{"compound": "Zr6RuSe", "space_group": "P-1", "method": "DFT-PBEsol", "elastic Debye temperature [K]": 249.0}
{"compound": "trigonal Ag2Ni", "space_group": "P-3m1, No. 164", "method": "SOGGA11", "elastic Debye temperature [K]": 255.3}
{"compound": "tetragonal CdZn4SSe4", "space_group": "I-4m2, No. 119", "method": "DFT-PBEsol", "elastic Debye temperature [K]": 259.1}
{"compound": "orthorhombic RuPtNi4Si6", "space_group": "Pmm2, No. 25", "method": "DFT-r2SCAN", "elastic Debye temperature [K]": 482.4}
{"compound": "tetragonal ordered ZnSe0.2Te0.8", "space_group": "I-4, No. 82", "method": "DFT-PBEsol", "elastic Debye temperature [K]": 233.0}
{"compound": "monoclinic Ti3Nb2Mo2", "space_group": "C2/m, No. 12", "method": "DFT-PBEsol", "elastic Debye temperature [K]": 289.9}
{"compound": "tetragonal Ni3Sb", "space_group": "I4/mmm, No. 139", "method": "DFT-HSE06", "elastic Debye temperature [K]": 302.1}
{"compound": "monoclinic ferric arsenate", "space_group": "C2, No. 5", "method": "PET-OMat-S (machine-learned potential)", "elastic Debye temperature [K]": 270.7}
{"compound": "orthorhombic Sn2Si4C3Ge3", "space_group": "Pmm2, No. 25", "method": "MACE-MPA-0 (machine-learned potential)", "elastic Debye temperature [K]": 376.2}
{"compound": "RbKHgSb", "space_group": "P-3m1", "method": "PET-OMAD-S (machine-learned potential)", "elastic Debye temperature [K]": 115.1}
{"compound": "orthorhombic ordered Hf0.5Ti0.5O2", "space_group": "Cmmm, No. 65", "method": "DFT-HSE06", "elastic Debye temperature [K]": 607.4}
{"compound": "monoclinic InPbSb", "space_group": "Cm, No. 8", "method": "PET-MAD-S 1.6 (machine-learned potential)", "elastic Debye temperature [K]": 141.2}